Computed values

Calculations on an unsupported (112) nanosheet comprising 8 cationic layers of t-ZrO₂ (P42/nmc) (Miller indices referred to a 3.6 × 3.6 × 5.2 Å cell, under +1.5% biaxial strain, clean surfaces) with LDA on r2SCAN+rVV10 geometries (remark: not checked against measurements) yield a relative energy of the identically strained bulk counterpart (unstrained monoclinic P21/c bulk taken as zero) of 86.4 meV per cation. With one-shot HSE06 on r2SCAN+rVV10 orbitals and geometries, we obtain for a free-standing (001) film of 6 cation layers cut from tetragonal (P42/nmc) HfO2 (indexed on a 3.6 × 3.6 × 5.2 Å cell, at +1.5% biaxial strain, bare) (remark: not checked against measurements) a relative energy of the identically strained bulk counterpart (unstrained monoclinic P21/c bulk taken as zero) of 183.8 meV per cation. With r2SCAN on r2SCAN+rVV10 geometries, we obtain for a vacuum-separated Hf₀.₅Zr₀.₅O₂ (001) slab containing 6 cation planes and constructed from the non-centrosymmetric orthorhombic structure (space group Pca2_1) (polar axis c, Hf and Zr in alternate planes, at +1.5% biaxial strain, bare, faces named by its polarization as cut) (remark: not checked against measurements) a relative energy of the identically strained bulk counterpart (unstrained monoclinic P21/c bulk taken as zero) of 70.0 meV per cation.